DFT results

## SnPbBi2O6 (#25)
PBE results
electron band mass: 0.50 m0